DFT results

MoReTe₄, sheet by rSCAN -> electron work function 4.6 eV
PdCoOS in R3m, +1% biaxial strain in the (11-20) plane by LAK -> volume per atom 14 Å^3/atom
Nb₃WO₈ in Cmmm by r²SCAN -> E_form -2.6 eV/atom
ordered In₀.₇₅Ga₀.₂₅Se₀.₆₂₅S₀.₃₇₅ in P3m1, -3% uniaxial strain along [1-100] by PBE+D3(BJ) -> hole eff. mass (directional harmonic avg.) 0.227 m₀, strain-induced change in total energy 4.947 meV/atom, uniaxial stress (tension positive) -1.934 GPa
InCrO₃ in Pna2₁ by MACE-MPA-0 (machine-learned potential) -> VRH shear modulus G 78.49 GPa, modulus of elasticity (Hill average) 205.2 GPa, Poisson's ratio from the Hill-averaged bulk and shear moduli 0.307, longitudinal sound speed in the polycrystalline material 6.626 km/s, v_t (polycrystal) 3.497 km/s, Debye characteristic temperature from elastic data 521.6 K
ordered Mg₀.₇₅Hg₀.₂₅F₂ in Pmmm by GGA-PBE -> volume per atom 13 Å^3/atom
ordered Mo₀.₇₅W₀.₂₅O₂ in P2/m, on the lattice of Nb3WO8 by GGA-PBEsol -> calculated bandgap energy 0.0 eV
LuBiAl₂O₆ in R3, -2.4% biaxial strain in the (0001) plane by GGA-PBE -> hole eff. mass (directional harmonic avg.) 1.718 m₀, strain-induced change in total energy 17.93 meV/atom, mean in-plane stress (negative in compression) -11.03 GPa
InGa2AlO6 in R3 by SevenNet-0 (machine-learned potential) -> volume per atom 10 Å^3/atom
BaPbHf₂O₆ in Cm by LDA (remark: doubtful: it includes the strain energy of another functional's geometry) -> E_form -3.3 eV/atom
PtPdGeSi in Cc by GGA-PBEsol -> calculated bandgap energy 0.0 eV
IrAl₂ in Fm-3m by LDA -> mean density of states in a window of roughly ±0.2 eV centred on E_F 0.414 states/eV per atom, ⟨v_F⟩ 8.513 10⁵ m/s
half-Heusler ZrCoBi by SevenNet-0 (machine-learned potential) -> E_form -0.4 eV/atom
HfPdNi₂Ge₂ in P4mm by GGA-PBEsol -> mean density of states in a window of roughly ±0.2 eV centred on E_F 0.994 states/eV per atom
TiGeSi₂O₈ in Immm, -1% biaxial strain in the (100) plane by MACE-MPA-0 (machine-learned potential) -> strain-induced change in total energy 2.478 meV/atom, mean in-plane stress (negative in compression) -4.452 GPa
RuCoSn₈ in I-4c2 by SevenNet-0 (machine-learned potential) -> E_form -0.1 eV/atom